DFT results

low-density amorphous InGaZnO₄ (5.24 g/cm³), O atom (neighbours Ga at 1.82 Å (which has 4 O), Zn at 2.03 Å (3 O), In at 2.12 Å (5 O); 3.04 Å from the defect) at an O vacancy (charge +1; the missing O was bonded to 1 Ga and 2 Zn; nearest metals Ga at 1.5 Å, Zn at 1.8 Å, Zn at 2.1 Å, Zn at 3.4 Å and Ga at 3.6 Å) by HSE06 on r2SCAN geometries (remark: a learned potential made the glass; this form is never the stable one in HSE06) => atomic s spin population ρs in the PAW sphere 0.010 electrons, p contribution to the atom's net spin in its projector augmented-wave (PAW) sphere 0.055 electrons